Simulation summary

MnGe2 (No. 140) by r2SCAN -> modulus of rigidity (G) 66 GPa, modulus of elasticity in tension 158 GPa